According to HSE06+D3, La2PbI2 in R-3m, No. 166 (-1% biaxial strain in the (001) plane) has an out-of-plane strain normal to (001) of 0.762 %.